Simulation summary

r2SCAN gives the (1 0 0) facet of Co$_2$TaTe$_2$ (cobalt tantalum telluride) in Pnma a ΔE$_{ads}$(OH) at the r²SCAN level of 1.66 eV, a ΔE$_{ads}$(OOH) at the r²SCAN level of 4.97 eV and a ΔE$_{ad}$(OH) − ΔE$_{ad}$(OOH) from DFT with r²SCAN of -3.306 eV.
r2SCAN+rVV10 predicts that Pb$_{15}$NbTe$_{24}$ (lead niobium telluride) in P1 has a ΔH$_f$ of -0.3 eV/atom.
r2SCAN gives inverse perovskite Ca$_3$SnN a volume of 23 Å³ per atom.
HSE06 with spin-orbit coupling where it matters gives BaZnS2 in Pnma (carriers: electrons) a conduction-band effective mass of 0.46 mₑ.
r2SCAN predicts that interstitial H in CuAg in P4/nmm has a binding energy for single-H insertion of -0.44 eV, an excess volume of the cell with one added H atom over the pristine cell of 3.5 Å³ and a ΔM$_{tot}$ of the cell on adding one H atom of 0.00 μB.
HSE06 gives CaGaF$_5$ (calcium gallium fluoride) in C2/c a theoretical smallest direct gap of 8.41 eV.
r2SCAN predicts that TaMn$_3$Ni$_{12}$ intermetallic in P4/mmm has a ρ of 9.55 g/cc, a signed distance to the hull of all other phases (positive above) of 8 meV per atom, a cohesive energy E$_c$ of 4.82 eV/atom and a density of states at the Fermi energy of 0.55 per eV per atom.
r2SCAN+U gives Mg$_2$MnSbO$_6$ in P1 a maximum magnetic moment on an individual atom of 3.35 μB, a magnetization of 0.00 T and a min(E$_{non}$-FM) − E$_{FM}$ of -2 meV per magnetic atom.
r2SCAN predicts that Ta3Co5 in Cmcm (remark: the magnetic order is undecided) has a maximum magnetic moment on an individual atom of 1.67 μB, a magnetization of 0.00 T, an unsigned degree of spin polarisation at E$_F$ of 0.00 % and a min(E$_{non}$-FM) − E$_{FM}$ of -3 meV per magnetic atom.
r2SCAN+U gives the (0 1 0) facet of MgV$_2$O$_5$ (magnesium vanadium oxide) in Cmcm (on: anion) an E$_{ads}$(H) on an anion of -0.59 eV.
r2SCAN gives O at an interstitial site (O$_\text{i}$) in Ti$_2$Al intermetallic in P6$_3$/mmc a binding energy for single-O insertion of 4.55 eV, an excess volume of the cell with one added O atom over the pristine cell of 10.7 Å³ and a ΔM$_{tot}$ of the cell on adding one O atom of 12.18 μB.
r2SCAN gives the (2 2 1) facet of ZrCuGa$_2$ intermetallic in P4/mmm an E$_{vac}$ − E$_F$ of 4.0 eV.